First-principles data

GeSe$_2$ (I$\bar{4}$2d) (+0.8% biaxial strain in the (001) plane) was studied in DFT-r2SCAN, where its theoretical lowest direct bandgap equals 2.248 eV. Experimentally, unstrained GeSe2 (P21/c) has a band gap of 2.5 eV (crystalline).
Within DFT-HSE06, In$_2$MgS$_4$ (I422) (at 4 GPa) is found to have a theoretical lowest direct bandgap of 1.600 eV and a 50th-percentile optical transition energy of 5.950 eV.
Within WC, GaAl$_6$P$_4$As$_3$ (R3m) (-0.8% biaxial strain in the (0001) plane) is found to have a theoretical lowest direct bandgap of 1.865 eV.
Within MN12-SX, ordered NaCd$_{0.5}$Zn$_{0.5}$F$_3$ (Fm$\bar{3}$m) is found to have a theoretical lowest direct bandgap of 4.566 eV.
Ag$_2$MgGeTe$_4$ (I$\bar{4}$2m) was studied in DFT-HSE06, where its theoretical lowest direct bandgap equals 0.821 eV.
HfGeO4 (Cmmm) was studied in r2SCANh, where its theoretical lowest direct bandgap equals 3.200 eV and its 50th-percentile optical transition energy equals 11.23 eV.
Within r2SCAN0, Cu6V2S4TeSe3 (Cm) (+0.5% biaxial strain in the (001) plane) is found to have a theoretical lowest direct bandgap of 2.644 eV.
Hf$_3$SiO$_8$ (I$\bar{4}$2m) was studied in HISS+SOC, where its theoretical lowest direct bandgap equals 7.458 eV.
Within DFT (LDA), Sn$_3$MgO$_4$ (P4mm) (at 0.5 GPa) is found to have a theoretical lowest direct bandgap of 1.701 eV.
Within GLLB-SC, Ga$_6$PAs$_5$ (C2) is found to have a theoretical lowest direct bandgap of 1.200 eV.
HfPbS$_3$ (R3m) was studied in LDA (VWN), where its theoretical lowest direct bandgap equals 1.553 eV.
La5AgSe8 (I-4) was studied in SCAN0, where its theoretical lowest direct bandgap equals 3.327 eV.